Calculated properties

At the r²SCAN level, Cs1 Ir3 Rb2 S6 (space group Cm) (+2% biaxial (001) strain at constant perpendicular cell length) shows an energy relative to the unstrained cell of 11.28 meV/atom and a mean in-plane stress, positive in tension of 3.989 GPa. At the LDA+SOC level, Ir3Rh (space group Pm-3m) (remark: doubtful) shows a mean Fermi velocity of 5.321 10⁵ m/s.